First-principles data

## AlMo3 [Fm-3m]
EAM (force field) results
shear modulus (Hill average): 75.12 GPa
Young's modulus (Hill average): 196.7 GPa
elastic constant C11: 271.9 GPa
elastic constant C12: 121.9 GPa
elastic constant C44: 75.20 GPa
Poisson's ratio (Hill average): 0.309

## Sr2MgPb3 [Cm]
PET-OMat-S (machine-learned potential) results
shear modulus (Hill average): 12.15 GPa
Young's modulus (Hill average): 31.84 GPa
Poisson's ratio (Hill average): 0.310
longitudinal speed of sound in a polycrystal: 2.547 km/s
transverse speed of sound in a polycrystal: 1.337 km/s
elastic Debye temperature: 138.2 K

## Ni12AlSb3 [P4/mmm], on the lattice of Ni12AlAs3
SevenNet-0 (machine-learned potential) results
shear modulus (Hill average): 75.21 GPa
Young's modulus (Hill average): 207.5 GPa
elastic constant C11: 360.9 GPa
elastic constant C12: 254.0 GPa
elastic constant C13: 248.0 GPa
elastic constant C33: 357.0 GPa

## CaGeTe2 [P4/mmm]
HSE06 results
shear modulus (Hill average): 28.85 GPa
Young's modulus (Hill average): 71.44 GPa
elastic constant C11: 86.65 GPa
elastic constant C12: 40.78 GPa
elastic constant C13: 11.20 GPa
elastic constant C33: 109.3 GPa